DFT results

* monoclinic VInO₄ (space group C2/m, no. 12), hafnium incorporated on the vanadium sublattice (site 1 of 2), 1 in 4: DD-RSH-CAM theoretical widest gap near the Fermi level 3.650 eV, theoretical gap between filled and empty levels 3.650 eV, net spin moment of the cell 1 μB, largest spin moment on one atom 0.552 μB